PBE run on B2NP (Ima2) finished: mean electron mass = 0.38 m_e
r²SCAN+D4 run on orthorhombic SiS2 (Ibam) finished: mean electron mass = 0.90 m_e
PBE run on ScAlSi2O7 (C2), +0.75% biaxial strain parallel to (100) finished: mean electron mass = 1.71 m_e
r²SCAN+D3(BJ)-ATM run on ordered MgSe0.75S1.25 (P1) finished: mean electron mass = 0.26 m_e
r²SCAN+rVV10 run on RbY2CuS4 (Cmcm) finished: mean electron mass = 0.67 m_e
PBE run on ordered CuGa0.5Al0.5S2 (I-4), under biaxial strain of +2.25% in the (001) plane, other dimensions fixed finished: mean electron mass = 0.16 m_e
PBEsol run on marcasite-type osmium diantimonide, uniaxial strain ε = +2% along [100] (remark: doubtful: the gap is so narrow that the bands may be inverted) finished: mean electron mass = 0.61 m_e
rev-vdW-DF2 run on bismuth ferrite (P4mm), under biaxial strain of +1.6% in the (001) plane, other dimensions fixed finished: mean electron mass = 2.01 m_e